DFT results

1. c-Zr₃N₄, Rh substitutional on Zr, 16.7% Rh: HSE theoretical E_LUMO − E_HOMO 0.678 eV, net magnetic moment of the simulation cell (spin only) 1 μ_B, maximum atom-resolved spin moment 0.516 μ_B
2. laitakarite (Bi₄Se₃), Fe substitutional on Bi (3-fold site), 25% Fe: r2SCAN+rVV10 (remark: doubtful: the moment doesn't fit the electron count, so bands are partly filled on this k-mesh) net magnetic moment of the simulation cell (spin only) 3.15 μ_B, maximum atom-resolved spin moment 3.233 μ_B
3. Ti5Si3 (space group P63/mcm), Re substituting for Si, 1 in 12: GGA-PBEsol density of states within about 0.4 eV of the Fermi energy 0.786 states/eV per atom
4. ordered Hf₀.₂Ti₀.₈S₂ (space group P3̄m1, trigonal), neutral vacant S site (site 5 of 5), 45-atom cell, from the pure elements: PET-OMat-S+D3(BJ) (machine-learned potential) formation energy 3.40 eV